We ran r²SCAN-D4//ωB97X-D3(BJ) on dissociative electron capture by gaseous MoOF to give MoO + F⁻ (remark: not checked against measurements) and found that its minimum energy thermochemically required for the reaction at 0 K is 2.71 eV.